DFT results

Task: estimate the r2SCAN+rVV10 result for Mo(110) on Zr-ended SrZrO3(101) (orthorhombic perovskite structure).
Answer: spacing 1.78 Å

Task: estimate the r2SCAN+rVV10 result for Sb(0001) on SrSnO3(001) (orthorhombic perovskite structure).
Answer: spacing 1.78 Å

Task: estimate the r2SCAN+rVV10 result for a Pt₃Sn(111)/KCl(001) stack.
Answer: spacing 2.63 Å

Q: What does r2SCAN+rVV10 give for a Pd(111)/Y₂SiO₅(001) stack?
A: The spacing is 2.16 Å.

Q: What does r2SCAN+rVV10 give for a Re(0001)/ZnO(101̄0) stack?
A: The spacing is 1.41 Å.

Task: estimate the r2SCAN+rVV10 result for an Au(111)/Nb₂O₅(110) stack.
Answer: spacing 2.34 Å

Task: estimate the r2SCAN+rVV10 result for Cu(111) on CaTiO3(001) (orthorhombic perovskite structure).
Answer: spacing 1.98 Å

Q: What does r2SCAN+rVV10 give for Zn(0001) on ZrO2(100) (polar orthorhombic hafnia structure)?
A: The spacing is 2.24 Å.

Task: estimate the r2SCAN+rVV10 result for a Mg(0001)/Ta-ended tungsten carbide-structured TaN(0001) stack.
Answer: spacing 2.54 Å

Task: estimate the r2SCAN+rVV10 result for an Au(001)/Ta₂O₅(100) stack.
Answer: spacing 2.40 Å

Q: What does r2SCAN+rVV10 give for an Ir(001)/Sn-ended CaSnO₃(010) stack?
A: The spacing is 1.95 Å.

Q: What does r2SCAN+rVV10 give for Sn(100) on BaO-ended BaZrO3(001) (cubic perovskite structure)?
A: The spacing is 2.89 Å.